Computed values

1. In2AlGaN4 (Pm): HSE06@PBE calculated band gap 1.68 eV